Computed values

compound  functional  remark  enthalpy of bond dissociation at 298 K [kJ mol⁻¹]  Gibbs energy change on reaction at 298 K and 1 bar [kJ mol⁻¹]  Gibbs energy change on reaction at 500 K and 1 bar [kJ mol⁻¹]  Gibbs energy change on reaction at 700 K and 1 bar [kJ mol⁻¹]
gas-phase reaction YCp2(iBu) → YCp2 + iBu  ωB97M-V//PBE0-D3(BJ)  not checked against measurements  296.2  232  186  142